First-principles data

| formula | case | theory | remark | result |
|---|---|---|---|---|
| Si0.5Ge0.5(100)-(2×1), with one H on each dimer atom | band of the symmetric Mo-O stretch of O bonded to Mo (one mode per cell) at the reacting site after the step Si-H* + MoO2Cl2 → Si-MoO2Cl* + HCl, 1.2 nm² cell | r2SCAN+rVV10 | not checked against measurements; this method's intensities are noisy on Si and Ge, and weak ones by twofold or more; one random arrangement of the alloy; the product may have lower forms | IR intensity per cell with the field normal to the surface 53 km/mol |
| otherwise clean Si(001)-2×1 with in-plane strain ε∥ = −3.0% | reaction SiH2Cl* → SiH2* + Cl* (decomposition of an adsorbed fragment; the group's Cl moves to a surface Si atom that is three or more bonds from its site, and its Si atom bonds to a surface Si atom that is two bonds from its site) at the two atoms of one dimer (Si-SiH2Cl and Si-Cl), slab model with a 2.22 nm² lateral cell | RPBE//r2SCAN+rVV10 | r2SCAN+rVV10 missed its lab check on barriers; a state with two lone dangling bonds may have a lower, spin-polarized form | activation energy barrier (Ea) 0.70 eV; activation energy for the back reaction 0.89 eV |
| amorphous Al2O3 with 7.2 OH/nm² | reaction O-H* + AsH3 → O-AsH2* + H2, 1.11 nm² of surface per supercell | r2SCAN+rVV10 | one patch of a glass that a learned potential made; the slab has a lower form | Bader charge on the reacting As atom in the transition state 1.10 e |
| In(NMe2)3 adsorbed on α-cristobalite SiO2(101) with 4.9 single silanols per nm² | coverage 0.61 per nm², reacted: InC6H20N3 (with H2 from the surface, on O) | HSE06-D3//r2SCAN+rVV10 | the same calculation in r2SCAN+rVV10 missed its lab check; counts from the monomer, though the vapour can be largely dimers | adsorption energy with surface reaction, referenced to the gas-phase molecule (exothermic negative) -3.69 eV |